Calculations on Zr2CN (C2/m) with r2SCAN yield a width of the photon-energy range with indefinite permittivity of 0.00 eV, a C* of 17, a L* of 54, a CIE a* of 17, a CIE b* of 1 and a smallest principal plasma frequency ħω_p of 6.10 eV.